Computed values

compound  theory  remark  result
cubic CdTe (100) covered by palmierite-type Ba3P2O8 (0001), fit 3  r2SCAN+rVV10  -  work of separation W_sep 0.374 J/m^2; minimum distance across the interface d_min 2.26 Å; interfacial dipole shift -1.76 eV
orthorhombic PdS2 (001) covered by trigonal Nd2O2Se (01-11)  r2SCAN+rVV10  -  work of separation W_sep 0.505 J/m^2; minimum distance across the interface d_min 2.74 Å; interfacial dipole shift -0.000505 eV
cubic BaO (100) covered by cubic CoAl (100), fit 2  r2SCAN+rVV10  this method failed a lab check: work of separation  work of separation W_sep 1.88 J/m^2
tetragonal Ba2HfS4 (001) covered by NaCl-type KI (100)  r2SCAN+rVV10  -  work of separation W_sep 0.558 J/m^2; minimum distance across the interface d_min 3.08 Å; interfacial dipole shift -0.144 eV